DFT results

Within r2SCAN meta-GGA, the (101̄0) surface of In₂PbSnBi₂ intermetallic in No. 187 is found to have a surface energy of 0.35 J/m2. The (100) surface of cesium tantalate (CsTaO₃) in No. 57 was studied in r2SCAN meta-GGA, where its surface energy equals 0.35 J/m2. The (011) surface of Al3Te5 in P21 was studied in r2SCAN meta-GGA (remark: may be polar), where its surface energy equals 0.25 J/m2. Within r2SCAN meta-GGA, the (001) surface of BaCaSn₆ intermetallic in No. 123 is found to have a surface energy of 0.41 J/m2. the Si₃B₄O₁₂(100) surface in No. 43 was studied in r²SCAN+rVV10, where its surface energy equals 1.13 J/m2. The (0001) surface of titanium niobium oxide (TiNb₃O₆) in No. 182 was studied in r2SCAN meta-GGA (remark: may be polar), where its surface energy equals 1.81 J/m2. The (112) surface of dimolybdenum boride (Mo₂B) in No. 87 was studied in r2SCAN meta-GGA, where its surface energy equals 3.28 J/m2. The (10-10) surface of Sc2Tc3Ru in P63/mmc was studied in r2SCAN meta-GGA, where its surface energy equals 2.25 J/m2.